crystal & symmetry & case & theory & remark & result \\
\hline
a-In-Ga-O (cation ratio In:Ga = 1:5) & - & In atom (bonded to 6 O; 3.73 Å from the defect) at an O vacancy (charge 0; the missing O was bonded to 3 Ga; nearest metals Ga at 1.4 Å, Ga at 1.7 Å, Ga at 2.8 Å, Ga at 3.1 Å and Ga at 3.3 Å) & r²SCAN & such values missed their lab check, which had only other elements; a learned potential made the glass; includes a lasting rearrangement of the glass & quadrupole coupling constant C_Q of ¹¹⁵In 201 MHz; EFG tensor asymmetry 0.26 \\
boron monoarsenide & F-43m & Ge substituting for B at the B core of a 30° Shockley partial, Burgers vector 1/6⟨112⟩, line along ⟨110⟩, glide plane (111), core structure: glide set, with its core atoms paired along the line, one defect per 13.5 Å of line & HSE06 on r2SCAN geometries & the same calculation in r2SCAN missed its lab check in Si; includes the potential of a charged line, which depends on the cell & defect–dislocation interaction energy, attraction counted as positive, Fermi energy 0.12 eV above the valence band edge 1.01 eV; defect–dislocation interaction energy, attraction counted as positive, Fermi energy 1.16 eV above the valence band edge 1.01 eV \\
ZB gallium(III) arsenide & - & gold dopant on a gallium site, net magnetization 1 μB (q = -1), 0 μB (q = -2) & r²SCAN & such values missed their lab check & FWHM at 0 K of the luminescence from electron capture by a centre of charge -1 0.09 eV; emission FWHM at 0 K for hole capture in charge state -2 0.09 eV \\
Si(100)-(2×1) slab with one OH at the same end of every dimer in a row and one H at the opposite end & - & Si atom (bonded to 2 F, and to O of the surface) of intact adsorbed SiF2, areal coverage of 0.85 per square nanometer & PBEsol ΔSCF on r2SCAN+rVV10 geometries & not checked against measurements; the surface is metastable, as it has a lower form; at best metastable, as a reacted form is lower & Si 2p3/2 CLS relative to Si coordinated to 2 F in an isolated SiF$_{2}$ molecule -3.68 eV \\
the gas-phase ligand exchange Hf(N(CH3)2)3Cp + BH3 → HfH(N(CH3)2)2Cp + BH2N(CH3)2 & - & - & ωB97X-D3(BJ) & - & reaction entropy change ΔS at 298 K and a pressure of 1 bar 11.7 J/(mol K); vibrational zero-point term in Δ$_{r}$H 10.2 kJ mol⁻¹ \\
adsorbate-free W(110) surface & - & ordered monolayer of the phosphonic acid C7H9O3P (R-PO(OH)2 → RPO3H* + ½ H2, R = benzyl) & r2SCAN+rVV10 on rev-vdW-DF2 geometries & this kind of calculation missed its lab check & energetically most favorable coverage on a per-molecule basis (out of 3.54, 4.04 and 4.72) 4.04 molecules/nm² \\
a-InGaZnO$_{4}$ slab with a surface OH concentration of 6.9 per nm² & - & reaction O-H* + ZrCl4 → O-ZrCl3* + HCl (first ligand exchange), cell area 1.16 nm² & HSE06-D3(BJ)//r2SCAN+rVV10 & not checked against measurements; includes a rearrangement of the surface; one patch of a glass that a learned potential made; other bonds change too & pre-reaction adsorption energy (negative = energetically favorable) -3.15 eV \\
Co_B defect in a freestanding h-BN monolayer & - & - & rev-vdW-DF2 & such values missed their lab check & ε(+/0) − E$_{v}$ -0.40 eV; ε(+1/0) − E$_{vac}$ -6.38 eV; ε(0/-) − E$_{v}$ 3.47 eV; ε(0/-1) − E$_{vac}$ -2.50 eV \\
ordered In$_{0.5}$Al$_{0.5}$P & P-4m2 & strontium dopant on an aluminum site & r²SCAN & - & strontium Bader net charge at a total defect charge of 0 1.42 e; strontium Bader net charge at a total defect charge of -1 1.42 e \\
SiCl$_{3}$CH$_{3}$* dissociation into CH$_{3}$* and SiCl$_{3}$* on the Si/Ti-terminated Ti$_{5}$Si$_{3}$(0001) surface & - & - & harmonic transition-state theory on r2SCAN+rVV10//rev-vdW-DF2 & the same calculation in rev-vdW-DF2 missed its lab check on barriers; run without spin, with rev-vdW-DF2's change with spin added; the program warned about an electronic state; only an estimate, as no saddle converged & base-10 logarithm of the forward reaction rate constant in s⁻¹ at 200 °C 10.3; base-10 logarithm of the forward reaction rate constant in s⁻¹ at 300 °C 10.9; base-10 logarithm of the forward reaction rate constant in s⁻¹ at 400 °C 11.2; common logarithm of the rate constant of the back reaction in s⁻¹ per site, at 300 °C and unit coverages -10.5; log10 of the reactive sticking coefficient at 300 °C 0.0 \\
α-aluminium oxide & R-3c & germanium dopant on an aluminum site complexed with a nitrogen dopant on an oxygen site, charge -1, spin 1/2, about C1 symmetry, nucleus: O with 3 Al at 1.82 to 1.95 Å and 1 Ge at 2.21 Å, 2.21 Å from the atom with the most spin & HSE & this charge is never the stable one & smallest-magnitude principal value of the ¹⁷O hyperfine tensor -46.3 MHz; principal component of A(¹⁷O) with the second-largest magnitude -46.3 MHz; ¹⁷O HFC principal value A$_{ii}$ (greatest in magnitude) -72.8 MHz; core-polarization contribution to the ¹⁷O isotropic hyperfine coupling constant 6.29 MHz \\
Co & Fm-3m & S trapped at a vacancy, ferromagnetic, vacancies in equilibrium, under 1 bar each of H2S and H2, if no compound forms & PBEsol on rescaled RPBE geometries & not checked against measurements; it has a very soft mode at the vacancy, so its vibrations are rough & log₁₀ c$_{eq}$ (dissolved S atoms per host atom, T = 100 °C) -4.7; log₁₀ c$_{eq}$ (dissolved S atoms per host atom, T = 400 °C) -2.7 \\
iridium monosilicide & Pnma & vacancy-mediated silver diffusion, at an Ir lattice site with a paired Ir vacancy, cell axes ordered b < a < c, rich limits bounded by the pure elements or by spontaneously forming vacancies, no competing compounds included & r²SCAN & this method missed its lab check; an upper bound; diffusion in real samples may be far faster & diffusion activation energy at the equilibrium vacancy concentration under Ir-rich conditions 5.06 eV; diffusion activation energy at the equilibrium vacancy concentration under Si-rich conditions 3.59 eV \\
one H2S molecule on free-standing monolayer 1H-MoS2 with a hole of one ring (three Mo and three S columns) & - & - & r2SCAN+rVV10 & r2SCAN+rVV10 missed its lab check on the few such cases measured; the empty sheet may be in a higher spin state; one such state, which may not be the lowest & energy change on dissociative chemisorption from the free gas -2.69 eV \\
Ru(CH$_{2}$CHCHCH$_{2}$)(CO)$_{3}$* → Ru(CO)$_{3}$* + CH$_{2}$CHCHCH$_{2}$* on Ru(0001) precovered with 10.1 O atoms/nm² & - & supercell area of 1.59 nm² & RPBE//rev-vdW-DF2 & a ligand is bound by another atom than usual; the barrier may be too high, as the path starts above the reactants' lowest state; only an estimate, as no saddle converged; the reactant is unbound in this method, so this means little; the top lies below the separated reactants or products & activation barrier relative to the adsorbed reactant -0.44 eV \\
bare GaAs(110) surface & - & neutral N atom on As's site, 1.35 nm² supercell & HSE06-D3(BJ)//r2SCAN+rVV10 & r2SCAN+rVV10 missed its lab check & E$_{seg}$(6→surface), negative = favourable -0.41 eV; ΔE$_{seg}$(L6→L2), negative for favourable segregation -0.38 eV; segregation energy from the sixth atomic layer to the third atomic layer, negative if favourable 0.07 eV; energy change on moving the atom from the sixth to the fourth layer -0.05 eV \\